Crystal; Space group; System; Method; Remark; γ_surf [J/m²]
GdPt2Si2; P4/nmm; (100) surface, 6.3 Å film; HSEsol; doubtful: it includes the strain energy of another functional's geometry; 1.69
LaZnSi(11-20) slab; P-6m2, No. 187; thickness t = 23.0 Å; r2SCAN+SOC; -; 1.37
Hf2TiNi2; Immm; (001) surface, 4.2 Å film; PET-OMat-S (machine-learned potential); -; 1.88
RbSb(010) slab; P21/c, No. 14; thickness t = 7.2 Å; SevenNet-0 (machine-learned potential); -; 0.20